Simulation summary

[BEEF-vdW, with its ensemble's spread] tetragonal pentamolybdenum trisilicide in I4/mcm: formation energy = -0.40 eV per atom [lab value: formation enthalpy -0.402 eV/atom (298 K)]